Task: estimate the r²SCAN+rVV10 result for (2×1) Si(100) with Cl on every dimer atom, one each, after 1.7 nm⁻² of the Cl is displaced by F (cell area 1.18 nm²) (remark: from a provisional projection).
Answer: ICOHP(F-Si), mean for added F bonded to 1 Si -8.15 eV and mean ICOBI per F–Si bond, added F with 1 Si neighbors 0.67

Q: What does r²SCAN+rVV10 give for a rearranged configuration of a-Si3N4 with surface NH2 and NH after F-for-NH2 substitution at 3.4 nm⁻² (cell area 1.16 nm²) (remark: from a provisional projection; one patch of a glass that a learned potential made)?
A: The ICOHP(F-Si), mean for added F bonded to 1 Si is -8.80 eV and the mean ICOBI per F–Si bond, added F with 1 Si neighbors is 0.66.